DFT-HSE06 gives HfTiSi (I4/mmm, No. 139) (remark: doubtful: it includes the strain energy of another functional's geometry) an energy of formation of -0.77 eV per atom.

rev-vdW-DF2 gives SiSb$_2$Se$_4$ (R$\bar{3}$m, No. 166) an energy of formation of -0.18 eV per atom.

revTPSS gives Hf$_2$InN (R3m, No. 160) an energy of formation of -1.11 eV per atom.

SevenNet-0 (machine-learned potential) predicts that Ba$_2$O$_5$I (C2, No. 5) has an energy of formation of -1.76 eV per atom.

DFT-PBEsol gives HfZrTaNbGe$_2$ (C2/c, No. 15) an energy of formation of -0.69 eV per atom.

MACE-MPA-0 (machine-learned potential) predicts that Pt4Ni6LiAu (I4/mmm) has an energy of formation of -0.09 eV per atom.

DFT-HSE06 predicts that LaAu$_2$AgZn$_2$ (P$\bar{3}$m1, No. 164) (remark: doubtful: it includes the strain energy of another functional's geometry) has an energy of formation of -0.49 eV per atom.

MACE-MPA-0 (machine-learned potential) gives GaPOS$_3$ (P1, No. 1) an energy of formation of -0.82 eV per atom.